DFT (PBEsol) predicts that BaAs2P [C2/m] has a volume of 25.9 Å³ per atom.
r2SCAN+rVV10 gives cobalt nickel silicide (Co₂NiSi₃) [P3̄m1, #164] a volume of 10.4 Å³ per atom.
HSE06+D3 predicts that tin mercury selenide (SnHgSe₂) [R3m, #160] has a volume of 30.9 Å³ per atom.
DFT (PBEsol) gives WFePt2 [I4/mmm] a volume of 14.0 Å³ per atom.